Simulation summary

Calculations on Li on Al's site next to Ti on Al's site in wurtzite AlN (P63mc) (charge -2, spin 1/2, about Cs symmetry) with DD-PBE0 on HSE06 geometries yield a total spin population on the Al atoms of 0.05 electrons, a total spin population on the Li atoms of 0.00 electrons, a total spin population on the N atoms of 0.07 electrons and a total spin population on the Ti atoms of 0.88 electrons. With r2SCAN on HSE06 geometries, we obtain for Rh on Al's site in α-Al2O3 (R-3c) (charge -1, spin 1/2, about C1 symmetry) a total spin population on the Al atoms of 0.00 electrons, a total spin population on the O atoms of 0.23 electrons and a total spin population on the Rh atoms of 0.77 electrons. Calculations on an Al atom occupying a Sn lattice site complexed with an Al atom occupying a Sn lattice site (AlSn–AlSn) in tetragonal rutile SnO2 (charge state -1, total spin 1/2, point group approx. Cs) with r2SCAN on HSE06 geometries yield a total spin population on the Al atoms of -0.01 electrons, a total spin population on the O atoms of 1.03 electrons and a total spin population on the Sn atoms of -0.01 electrons. With PBEsol on HSE06 geometries, we obtain for interstitial K complexed with an Al atom occupying a Si lattice site (K_i–Al_Si) in quartz (SiO2) (No. 154) (+1 charge state, S = 1/2, symmetry close to C1) (remark: HSE06, which gave the structure, may spread the hole too far) a total spin population on the Al atoms of -0.01 electrons, a total spin population on the K atoms of 0.00 electrons, a total spin population on the O atoms of 1.01 electrons and a total spin population on the Si atoms of 0.00 electrons.